Formula  Space group  Theory  Excess of the least direct gap over the band gap by DD-r2SCANH [eV]
YZnAsO  #129  DD-r2SCANH with spin-orbit coupling  0.00
Hg(SCN)2  #12  DD-r2SCANH with spin-orbit coupling  0.18
Li5Sc2TaO8  #5  DD-r2SCANH with spin-orbit coupling  0.24
KAlS2  #33  DD-r2SCANH  0.00
CuMg2SbS4  #160  DD-r2SCANH with spin-orbit coupling  0.00
beta-PbO  #57  DD-r2SCANH with spin-orbit coupling  0.40
CsKLa2O4  #6  DD-r2SCANH with spin-orbit coupling  0.08
CsNaBe2Cl6  #1  DD-r2SCANH with spin-orbit coupling  0.00
LiTlSe  P4/nmm  DD-r2SCANH with spin-orbit coupling  0.12
Cs2AgSbBr6 double perovskite  Fm-3m  DD-r2SCANH with spin-orbit coupling  1.20
Sr3CaSi2S8  #1  DD-r2SCANH with spin-orbit coupling  0.18
Tl2Ag2SiS4  #72  DD-r2SCANH with spin-orbit coupling  0.14
Au3NbSe4  P-43m  DD-r2SCANH with spin-orbit coupling  0.25
RaBiO2Br  #12  DD-r2SCANH with spin-orbit coupling  0.15
cubic SrF2  Fm-3m  DD-r2SCANH with spin-orbit coupling  0.05
LiCaF3  #221  DD-r2SCANH  0.19